According to r²SCAN+rVV10, an F atom (bonded to 3 Pd of the surface) of reacted NF3 (split into F2N (on Pd) and F (on Pd)) on pristine palladium (111) substrate (surface coverage 0.95 nm⁻²) (remark: other products may be lower) has a shortest bond length F-Pd (to the surface) of 2.20 Å, a longest bond length F-Pd (to the surface) of 2.26 Å and a height above the adsorbate-free surface's top heavy atom of 1.5 Å.